Formula  Space group  Case  Theory  Result
CaBa₂TeO₆  Fm3̄m  holes in the valence band  HSE06 + spin-orbit coupling  Seebeck coefficient S at T = 600 K and doping concentration 1e+18 cm⁻³ 820 μV/K; Seebeck coefficient S at T = 600 K and doping concentration 1e+19 cm⁻³ 622 μV/K; Seebeck coefficient S at T = 600 K and doping concentration 1e+20 cm⁻³ 424 μV/K; Seebeck coefficient S at T = 600 K and doping concentration 1e+21 cm⁻³ 227 μV/K
Ga₂MnTeSe₃  P1  -  r2SCAN+rVV10  vibrational Helmholtz free energy at 50 K 27 meV atom⁻¹; vibrational Helmholtz free energy at 100 K 22 meV atom⁻¹; vibrational Helmholtz free energy at 200 K -1 meV atom⁻¹; vibrational Helmholtz free energy at 298 K -35 meV atom⁻¹; vibrational Helmholtz free energy at 600 K -181 meV atom⁻¹; vibrational Helmholtz free energy at 1000 K -436 meV atom⁻¹